transition-state theory on HSE06-D3(BJ)//r²SCAN+rVV10 run on α-cristobalite SiO2(101) surface with a single-silanol density of 4.9 nm⁻², reaction O-H* + HfCl4 → O-HfCl3* + HCl, surface cell area 1.63 nm², p = 10 Pa (remark: not checked against measurements) finished: E_a for desorption of the gaseous product (Arrhenius, 250 °C) = 0.27 eV, log10 of the desorption rate constant of the gaseous product in s⁻¹ at 250 °C = 13.0